When K on Ti's site in TiC (Fm-3m) is calculated with DFT (r2SCAN), the net Bader charge of potassium is 0.56 e, the μ(K) is 0 μ_B, the defect relaxation volume is 12.2 Å³ and the shortest potassium-carbon distance is 2.34 Å.